Computed values

Q: What does PBEsol at r2SCAN's lattice give for interstitial H next to the Ga vacancy in wurtzite GaN (charge -2, Cs symmetry)?
A: The bond length H-N (at the defect) is 1.049 Å and the distance H···N (to the nearest acceptor that the defect's H faces) is 2.525 Å.